Simulation summary

4H-SiC, interstitial O atom (O_i), 4H phase, 1 × 10^20 cm^-3 of defects with charge -2, ignoring scattering by free carriers, mean over crystal directions; r2SCAN + T-matrix and Boltzmann transport (remark: this method missed its lab check on dopants that give free carriers; the defect's scattering is probably a little low); lattice thermal conductivity at 300 K with a boundary scattering length of 20 nm 26.2 W/(m·K); lattice thermal conductivity at 300 K with a boundary scattering length of 100 nm 61.3 W/(m·K); lattice thermal conductivity at 300 K with a boundary scattering length of 1000 nm 132 W/(m·K)